Simulation summary

Task: estimate the detailed balance with unit sticking on optB88-vdW//rev-vdW-DF2 result for C2H4 adsorbed on Al-terminated NiAl(100) (remark: the same calculation in rev-vdW-DF2 missed its lab check on binding energies).
Answer: log10 of the desorption rate constant in s⁻¹ (200 °C) -2.9, log10 of the desorption rate constant in s⁻¹ (300 °C) 0.5 and log10 of the desorption rate constant in s⁻¹ (400 °C) 2.8

Q: What does detailed balance with unit sticking on RPBE//rev-vdW-DF2 give for CH₃N(CH₃)CH₂CH₂NCH₂* on Al-terminated Ni₂Al₃(101̄1) (remark: the same calculation in rev-vdW-DF2 missed its lab check on binding energies)?
A: The log10 of the desorption rate constant in s⁻¹ (200 °C) is 2.7, the log10 of the desorption rate constant in s⁻¹ (300 °C) is 5.7 and the log10 of the desorption rate constant in s⁻¹ (400 °C) is 7.8.

Q: What does detailed balance with unit sticking on rev-vdW-DF2 give for Al(C₂H₅)₃ adsorbed on η2-CuAl(001) terminated by Al and Cu (axes b < c < a) (remark: this method missed its lab check on binding energies; some starts fell apart, so it may be short-lived)?
A: The log10 of the desorption rate constant in s⁻¹ (200 °C) is 3.3, the log10 of the desorption rate constant in s⁻¹ (300 °C) is 5.9 and the log10 of the desorption rate constant in s⁻¹ (400 °C) is 7.7.

Q: What does detailed balance with unit sticking on rev-vdW-DF2 give for CH₃C(CH₂)NH₂ adsorbed on θ-CuAl₂(101) (Al/Cu-terminated) (remark: this method missed its lab check on binding energies)?
A: The log10 of the desorption rate constant in s⁻¹ (200 °C) is 7.3, the log10 of the desorption rate constant in s⁻¹ (300 °C) is 8.9 and the log10 of the desorption rate constant in s⁻¹ (400 °C) is 10.0.

Q: What does detailed balance with unit sticking on rev-vdW-DF2 give for AlHI₂ adsorbate on D0₂₃-type ZrAl₃(110), Al termination (remark: this method missed its lab check on binding energies)?
A: The log10 of the desorption rate constant in s⁻¹ (200 °C) is -9.1, the log10 of the desorption rate constant in s⁻¹ (300 °C) is -4.5 and the log10 of the desorption rate constant in s⁻¹ (400 °C) is -1.3.

Q: What does detailed balance with unit sticking on rev-vdW-DF2 give for cyclo[C(CHCH3)CHCHCHCH] adsorbed on Co/Si-terminated CoSi2(110) (remark: this method missed its lab check on binding energies)?
A: The log10 of the desorption rate constant in s⁻¹ (200 °C) is -3.1, the log10 of the desorption rate constant in s⁻¹ (300 °C) is 0.9 and the log10 of the desorption rate constant in s⁻¹ (400 °C) is 3.8.

Q: What does detailed balance with unit sticking on RPBE//rev-vdW-DF2 give for C₆H₆ on the Si/Ti-terminated (0001) surface of Ti₅Si₃ (remark: the same calculation in rev-vdW-DF2 missed its lab check on binding energies; the program warned about an electronic state)?
A: The log10 of the desorption rate constant in s⁻¹ (200 °C) is 12.9, the log10 of the desorption rate constant in s⁻¹ (300 °C) is 13.6 and the log10 of the desorption rate constant in s⁻¹ (400 °C) is 14.0.

Q: What does detailed balance with unit sticking on r²SCAN+rVV10//rev-vdW-DF2 give for the SiF₃CH₃ adsorbate on a Ni/Si-terminated NiSi(010) slab (bulk axes b < a < c) (remark: the same calculation in rev-vdW-DF2 missed its lab check on binding energies)?
A: The log10 of the desorption rate constant in s⁻¹ (200 °C) is 12.3, the log10 of the desorption rate constant in s⁻¹ (300 °C) is 12.8 and the log10 of the desorption rate constant in s⁻¹ (400 °C) is 13.0.

Q: What does detailed balance with unit sticking on rev-vdW-DF2 give for Ru(acac)2(CO)2 adsorbed on Al/Ru-terminated RuAl(110) (acac: acetylacetonate) (remark: this method missed its lab check on binding energies)?
A: The log10 of the desorption rate constant in s⁻¹ (200 °C) is -11.7, the log10 of the desorption rate constant in s⁻¹ (300 °C) is -5.8 and the log10 of the desorption rate constant in s⁻¹ (400 °C) is -1.6.

Q: What does detailed balance with unit sticking on r²SCAN+rVV10//rev-vdW-DF2 give for adsorbed SiCl₂ on the silicon-terminated (210) surface of HfSi (indexed with b < c < a) (remark: the same calculation in rev-vdW-DF2 missed its lab check on binding energies)?
A: The log10 of the desorption rate constant in s⁻¹ (200 °C) is -12.6, the log10 of the desorption rate constant in s⁻¹ (300 °C) is -7.5 and the log10 of the desorption rate constant in s⁻¹ (400 °C) is -4.0.

Q: What does detailed balance with unit sticking on rev-vdW-DF2 give for the HI adsorbate on a Mo/Si-terminated (110) slab of tetragonal MoSi₂ (remark: this method missed its lab check on binding energies)?
A: The log10 of the desorption rate constant in s⁻¹ (200 °C) is 6.7, the log10 of the desorption rate constant in s⁻¹ (300 °C) is 8.0 and the log10 of the desorption rate constant in s⁻¹ (400 °C) is 9.0.